Simulation summary

- orthorhombic SiO2 (silicon dioxide) (space group Pna21): DFT (PBEsol) (remark: doubtful) b-axis lattice constant 7.013 angstrom